{"formula": "Ta2NbWAl12", "sg": "Pmmm", "case": "Ge substituting for Al (site 1 of 6), 1 in 24", "xc": "DFT-LDA", "remark": "doubtful: it includes the strain energy of another functional's geometry", "substitution energy [eV]": 0.68}
{"formula": "TiMo2TaS8", "sg": "Pmm2", "case": "As substituting for S (next to 1 Mo and 2 Ti), 1 in 32", "xc": "r2SCAN+D3(BJ)-ATM", "remark": "doubtful: it includes the strain energy of another functional's geometry", "substitution energy [eV]": 2.20}
{"formula": "γ-Ni", "case": "Zn on a lattice site, substitution level 1/27", "xc": "GGA-PBEsol", "substitution energy [eV]": -0.45}
{"formula": "BeCo", "sg": "Pm-3m", "case": "Cu substituting for Be, 1 in 16", "xc": "SevenNet-0 (machine-learned potential)", "substitution energy [eV]": 1.62}